NbI5 adsorbed on Si-terminated NbSi2(10-12) precovered with 5.2 I per nm² (1.53 nm² cell) was studied in rev-vdW-DF2 (remark: it may split as it lands), where its shortest I–Si bond length between adsorbate and surface equals 2.74 angstrom and its longest niobium-iodine bond length in the adsorbate equals 3.02 angstrom.